First-principles data

DFT (r2SCAN) run on trigonal Ge2Si in P-3m1, +0.75% biaxial strain in the (0001) plane finished: cell length a = 3.983 angstrom, lattice constant c = 9.651 angstrom, D_calc = 4.342 g/cm^3, average nearest-neighbor distance = 2.419 angstrom, shortest center-to-vertex distance in the Ge coordination polyhedron = 2.406 angstrom, longest Ge bond length in the first coordination shell = 2.450 angstrom
SevenNet-l3i5 (machine-learned potential) run on rhombohedral Sn5SSe3Te in R3m, +1.5% uniaxial strain along [0001] finished: lowest zone-center optical phonon frequency (negative if imaginary) = 30.56 1/cm
PBE0-1/3 run on triclinic CuInSnTe3Se in P1 (remark: without LO-TO splitting) finished: ω_max(Γ) = 222 1/cm
DD-r²SCANH run on orthorhombic HfSnO4 in Cmmm, -1.5% biaxial strain in the (001) plane finished: calculated electronic band gap = 5.19 eV
DFT-PBEsol run on tetragonal ZnScZr2 in P4mm finished: lowest zone-center optical phonon frequency (negative if imaginary) = 98.02 1/cm, phonon-induced electrical resistivity parallel to the basal plane at room temperature = 77.45 μΩ·cm, ρ_c (phonon-limited, 300 K) = 191.8 μΩ·cm, electron-phonon coupling parameter = 0.564, electronic mean free path ℓ at room temperature = 2.246 nm
DFT-PBEsol run on TaVCSi in P-3m1 finished: cell volume per atom = 12.3 Å³ per atom
hybrid DFT (HSE06) run on rhombohedral Cs3Sc2AlSb3H3 in R3 finished: stiffness matrix element C33 = 25.24 GPa, stiffness matrix element C44 = 10.34 GPa, ν (Hill average) = 0.311, aggregate compressional wave velocity V_P = 3.053 km s⁻¹, transverse acoustic velocity v_T in polycrystalline form = 1.598 km s⁻¹, Debye temperature from elastic constants = 167.2 K
DFT-PBEsol run on SrMg2Sn2 in I4/mmm, +2.4% uniaxial strain along [110], other dimensions held finished: lowest zone-center optical phonon frequency (negative if imaginary) = 36.77 1/cm
DFT-PBEsol run on rhombohedral niobium (Nb) in R-3m finished: ρλ figure of merit for basal-plane transport = 3.866 10⁻¹⁶ Ω m², out-of-plane (c-axis) ρλ product = 3.701 10⁻¹⁶ Ω m²
DFT (r2SCAN) run on tetragonal RbMgP in P4/nmm finished: cell length a = 4.492 angstrom, lattice constant c = 7.942 angstrom, D_calc = 2.917 g/cm^3, average nearest-neighbor distance = 2.923 angstrom
DFT (r2SCAN) run on tetragonal ZnAlBO4 in I-4, +1.6% biaxial strain in the (001) plane, other dimensions held finished: low-frequency dielectric constant = 7.1
PBEsol+SOC run on rhombohedral potassium hexafluoroiridate(V) (KIrF6) in R-3m finished: maximum local spin moment = 0.599 Bohr magnetons, maximum on-site orbital magnetic moment (absolute value) = 0.207 Bohr magnetons
hybrid DFT (HSE06) run on tetragonal ZrIr2In in P4/mmm (remark: doubtful) finished: avg. Fermi velocity v_F = 7.250 10⁵ m/s
vdW-DF2 run on orthorhombic HfZr2TiN4 in Pmm2 finished: density of electronic states g(E) within roughly 0.2 eV on either side of the Fermi level = 0.378 states/eV per atom
hybrid DFT (HSE06) run on Al4NPAs2 in Pm finished: cell volume per atom = 18.5 Å³ per atom
LAK run on monoclinic InGaAsSb in Cc finished: calculated electronic band gap = 0.55 eV